tetragonal Sc2Ni2Rh4P [I4/mmm]
functional: DFT (r2SCAN)
interband part of Im ε(ω) at a photon energy of 0.5 eV: 23
interband part of Im ε(ω) at a photon energy of 0.75 eV: 18
interband part of Im ε(ω) at a photon energy of 1 eV: 31
interband part of Im ε(ω) at a photon energy of 1.25 eV: 44
interband part of Im ε(ω) at a photon energy of 1.5 eV: 39
interband part of Im ε(ω) at a photon energy of 2 eV: 28

orthorhombic Rb2NaMoOF5 [Fmm2]
functional: r2SCAN+U shifted to the HSE06 gap
n(0): 1.58
high-frequency dielectric constant: 2.51
refractive index at a wavelength of 589 nm: 1.60
Δn(λ → ∞): 0.148
birefringence Δn at 589 nm: 0.167
direct absorption edge (α = 1 μm⁻¹): 4.20 eV

monoclinic BaAu2GeSe2S2 [C2]
functional: r2SCAN+rVV10
m_e* along b: 0.33 m₀
electron effective mass at 19° from the normal to the ab plane: 0.41 m₀
electron m* at 19° relative to the a axis: 0.43 m₀

orthorhombic Mg3IrPd2 [Cmmm]
functional: DFT (r2SCAN)
absorption cross section per unit volume of a small sphere in water from 400 to 700 nm: 21 μm²/μm³
absorption cross section per unit volume of a small sphere in water from 700 to 1350 nm: 5.0 μm²/μm³

monoclinic K3Ba2UO6 [C2/m]
functional: r2SCAN+U
E_f: -2.72 eV atom⁻¹

CsNa2LiH4 [Cmcm]
functional: DFT (r2SCAN)
electron mass parallel to the a-axis: 0.52 m₀
electron mass parallel to the c-axis: 1.1 m₀
m_e* along b: 9.8 m₀

trigonal CaCo2ZnGe2 [P-3m1]
functional: DFT (r2SCAN)
electric field gradient V_zz at Ca: -0.50 ×10²¹ V/m²
calcium electric field gradient (EFG) asymmetry parameter: 0.00
magnitude of the Ca quadrupole coupling constant: 0.496 MHz
frequency of the uppermost Ca NQR line: 0.106 MHz
electric field gradient V_zz at Co: 3.36 ×10²¹ V/m²
cobalt electric field gradient (EFG) asymmetry parameter: 0.00

triclinic K2UAs2Se6 [P-1]
functional: r2SCAN+rVV10
mean Bader basin volume V_Bader of K: 22.2 Å3
mean Bader basin volume V_Bader of U: 21.0 Å3
mean Bader basin volume V_Bader of As: 20.1 Å3
mean Bader basin volume V_Bader of Se: 37.1 Å3

InGa4Bi [P6/mmm]
functional: DFT (r2SCAN)
Fermi-level DOS projected onto In 5s orbitals (per eV per In atom): 0.16
Fermi-level DOS projected onto In 5p orbitals (per eV per In atom): 0.23
Fermi-level DOS projected onto Ga 4s orbitals (per eV per Ga atom): 0.070
Fermi-level DOS projected onto Ga 4p orbitals (per eV per Ga atom): 0.26
Fermi-level DOS projected onto Bi 6s orbitals (per eV per Bi atom): 0.024
Fermi-level DOS projected onto Bi 6p orbitals (per eV per Bi atom): 0.67

tetragonal Ca10Bi4O3 [I4/mmm]
functional: r2SCAN+rVV10
avg. Im ε_inter for λ from 800 to 2500 nm: 10

pyrite-type CdSe2
functional: r2SCAN + SOC
SOC-corrected r2SCAN band gap: 1.02 eV

monoclinic C15H18Cl2O [C2]
functional: hybrid DFT (HSE06)
computed smallest direct band-gap energy E_g,dir: 5.21 eV
computed band gap with SOC: 5.19 eV

triclinic Na2PdSnF8 [P-1]
functional: DFT (r2SCAN)
number of electrons in occupied 4d states per Pd atom: 8.4
barycentre of the filled part of the Pd 4d band referenced to the valence band edge E_v: -1.16 eV
number of electrons in occupied 5s states per Sn atom: 0.5
barycentre of the filled part of the Sn 5s band referenced to the valence band edge E_v: -8.27 eV
number of electrons in occupied 5p states per Sn atom: 0.7
barycentre of the filled part of the Sn 5p band referenced to the valence band edge E_v: -5.89 eV

orthorhombic Hf2ZrNiPt2Al3 [Amm2]
functional: DFT (r2SCAN)
worst-axis resistivity scaling figure of merit ρ_0 × λ: 417 ×10⁻¹⁶ Ω m²

PbGa2Br4 [Cmmm]
functional: r2SCAN+rVV10 shifted to the HSE06 gap
n(0): 2.34
high-frequency dielectric constant: 5.49
refractive index at a wavelength of 589 nm: 2.59
Δn(λ → ∞): 0.047
birefringence Δn at 589 nm: 0.065
direct absorption edge (α = 1 μm⁻¹): 2.00 eV

Na2TmSbSe4 [P2/m]
functional: r2SCAN+rVV10
energy separation ΔE to the next valence band: 0.93 eV